Within HSE06 hybrid DFT, Ba4PBiS in I4mm, #107 (under an applied pressure of 1 GPa) is found to have a theoretical energy gap of 1.09 eV. LaRu2FeO6 in R3, #146 ((0001) biaxial strain, ε = +2.4%) was studied in HSE06 hybrid DFT, where its theoretical energy gap equals 0.00 eV. Within HSE06 hybrid DFT, Au3Sb in Pm-3m, #221 is found to have a theoretical energy gap of 0.00 eV. Sc5P4Se in Immm, #71 (keeping the Sc5As4Se lattice) was studied in r2SCAN meta-GGA, where its theoretical energy gap equals 0.00 eV. Within DFT-LDA, CoTiCl6 in R-3, #148 (keeping the MnTiCl6 lattice) is found to have a theoretical energy gap of 0.00 eV. Within HSE06 hybrid DFT, KMg2F5 in Immm (on the lattice of KCd2F5) is found to have a theoretical energy gap of 7.39 eV. AuCl3 in P21/c, #14 (under an applied pressure of 2 GPa) was studied in evGW0@r2SCAN, where its theoretical energy gap equals 3.21 eV. TiZr2Se3Te3 in P3m1, #156 was studied in HSE06 hybrid DFT, where its theoretical energy gap equals 0.00 eV. Within TM, Ba2SrCu3As3 in R32, #155 (R32 ordering, 67% unlike pairs) is found to have a theoretical energy gap of 0.00 eV. CrF6 in R-3, #148 (under an applied pressure of 2 GPa) was studied in HSE06 hybrid DFT, where its theoretical energy gap equals 3.15 eV. SnInO4 in I-4m2, #119 was studied in DFT-LDA, where its theoretical energy gap equals 0.00 eV. Within BEEF-vdW, Nb2Ru3IrCo2 in Pmm2, #25 (under an applied pressure of 10 GPa) is found to have a theoretical energy gap of 0.00 eV. V5RuGe2 in P-4m2 (-0.8% uniaxial strain along [100]) was studied in r2SCAN+SOC, where its theoretical energy gap equals 0.00 eV. Within PBEsol+DMFT, BaLaFeRuO6 in P-42c, #112 is found to have a theoretical energy gap of 0.00 eV. Pt2Al3 in P-3m1, #164 (+2% axial strain in the [11-20] direction) was studied in r2SCAN meta-GGA, where its theoretical energy gap equals 0.00 eV. TiCo2Ni in I-4m2, #119 was studied in DFT-LDA, where its theoretical energy gap equals 0.00 eV.